First-principles data

* Sb2AsSe2 (space group R-3m): r2SCAN+D4 shear modulus 12 GPa, E-modulus 33 GPa
* LuNiIr (space group Imma): r²SCAN shear modulus 73 GPa, E-modulus 195 GPa
* CrFeAs4 (space group P2/m): r²SCAN shear modulus 83 GPa, E-modulus 198 GPa
* D022 HfAl3 (space group I4/mmm): r²SCAN shear modulus 94 GPa, E-modulus 221 GPa